DFT results

Crystal  Symmetry  Case  Theory  Remark  ¹¹B Fermi contact term A_iso [MHz]  Dipolar hyperfine coupling T of ¹¹B (A∥ = a_iso + 2T) [MHz]
BN  F-43m  vacancy of B next to a vacancy of N, charge -1, spin 1/2, about Cs symmetry, nucleus: B with 4 N at 1.51 to 1.59 Å, 1.51 Å from the atom with the most spin  r²SCAN on HSE06 geometries  in a test radical the isotropic part was over 25% off the all-electron value  -19.8  2.31